DFT results

KCaCl3 in Pm-3m by r²SCAN+rVV10 (remark: has imaginary modes; without LO-TO splitting) => highest zone-center phonon frequency 304 cm-1